Task: estimate the RPBE result for TiHfSi<sub>4</sub> in No. 38 (remark: doubtful: it includes the strain energy of another functional's geometry).
Answer: ΔH<sub>f</sub> -0.5 eV atom⁻¹